| Compound | Symmetry | Method | Density of states within about 0.2 eV of the Fermi level [states/eV per atom] |
|---|---|---|---|
| tetragonal HfCuN₂ | I4₁/amd | TASK | 0.294 |